Computed values

Q: What does HSE06 give for interstitial H in amorphous In-Ga-Zn oxide (In:Ga:Zn = 1:1:2) (remark: a learned potential made the glass; the activation energy is too high, to judge by measurements)?
A: The standard deviation among samples of the long-range migration barrier measured from the deepest site, charge +1 is 0.16 eV.

Task: estimate the DD-PBE0 result for interstitial H in amorphous In-Ga-Zn oxide (In:Ga:Zn = 1:4:1) (remark: a learned potential made the glass; the activation energy is too high, to judge by measurements).
Answer: standard deviation among samples of the long-range migration barrier measured from the deepest site, charge +1 0.13 eV

Task: estimate the DD-PBE0 result for interstitial hydrogen in amorphous indium gallium zinc oxide (In:Ga:Zn = 1:2:1) (remark: a learned potential made the glass; the activation energy is too high, to judge by measurements).
Answer: standard deviation among samples of the long-range migration barrier measured from the deepest site, charge +1 0.17 eV

Task: estimate the DD-PBE0 result for a-In-Zn-O (In:Zn = 1:3) containing an H_i defect (remark: a learned potential made the glass; the activation energy is too high, to judge by measurements).
Answer: standard deviation among samples of the long-range migration barrier measured from the deepest site, charge +1 0.16 eV

Q: What does r2SCAN give for oxygen vacancy in amorphous InGaZnO4 (remark: a learned potential made the glass; not checked against measurements)?
A: The standard deviation among samples of the long-range migration barrier measured from the deepest site, charge +2 is 0.13 eV.

Q: What does HSE06 give for V_O defect in amorphous Ga-Zn oxide, Ga/Zn = 1/1 (remark: a learned potential made the glass; not checked against measurements)?
A: The standard deviation among samples of the long-range migration barrier measured from the deepest site, charge +2 is 0.22 eV.

Q: What does DD-PBE0 give for interstitial hydrogen in amorphous indium gallium zinc oxide (In:Ga:Zn = 10:1:1) (remark: a learned potential made the glass; the activation energy is too high, to judge by measurements)?
A: The standard deviation among samples of the long-range migration barrier measured from the deepest site, charge +1 is 0.15 eV.

Task: estimate the DD-PBE0 result for an O vacancy in amorphous In-Zn oxide (In:Zn = 2:1) (remark: a learned potential made the glass; not checked against measurements).
Answer: standard deviation among samples of the long-range migration barrier measured from the deepest site, charge +2 0.19 eV

Task: estimate the HSE06 result for oxygen vacancy in 4:2:3 amorphous In-Ga-Zn oxide (In:Ga:Zn cation ratio) (remark: a learned potential made the glass; not checked against measurements).
Answer: standard deviation among samples of the long-range migration barrier measured from the deepest site, charge +2 0.19 eV

Q: What does DD-PBE0 give for oxygen vacancy in 2:1:2 amorphous In-Ga-Zn oxide (In:Ga:Zn cation ratio) (remark: a learned potential made the glass; not checked against measurements)?
A: The standard deviation among samples of the long-range migration barrier measured from the deepest site, charge +2 is 0.12 eV.

Q: What does HSE06 (relaxed in HSE06) give for a-In-Ga-O (In:Ga = 1:1) containing an H_i defect (remark: a learned potential made the glass; the activation energy is too high, to judge by measurements)?
A: The standard deviation among samples of the long-range migration barrier measured from the deepest site, charge +1 is 0.11 eV.

Q: What does HISS give for a-In-Ga-O (In:Ga = 3:1) containing an H_i defect (remark: a learned potential made the glass; the activation energy is too high, to judge by measurements)?
A: The standard deviation among samples of the long-range migration barrier measured from the deepest site, charge +1 is 0.18 eV.

Q: What does HSE06 give for a-Ga-Zn-O (Ga:Zn = 5:1) containing an H_i defect (remark: a learned potential made the glass; the activation energy is too high, to judge by measurements)?
A: The standard deviation among samples of the long-range migration barrier measured from the deepest site, charge +1 is 0.31 eV.

Task: estimate the HSE06 (relaxed in HSE06) result for oxygen vacancy in 2:1:1 amorphous In-Ga-Zn oxide (In:Ga:Zn cation ratio) (remark: a learned potential made the glass; not checked against measurements).
Answer: standard deviation among samples of the long-range migration barrier measured from the deepest site, charge +2 0.21 eV

Task: estimate the HSE06 (relaxed in HSE06) result for V_O defect in amorphous Ga-Zn oxide, Ga/Zn = 1/5 (remark: a learned potential made the glass; not checked against measurements).
Answer: standard deviation among samples of the long-range migration barrier measured from the deepest site, charge +2 0.16 eV

Task: estimate the HSE06 result for a-In-Ga-O (In:Ga = 1:2) containing an H_i defect (remark: a learned potential made the glass; the activation energy is too high, to judge by measurements).
Answer: standard deviation among samples of the long-range migration barrier measured from the deepest site, charge +1 0.20 eV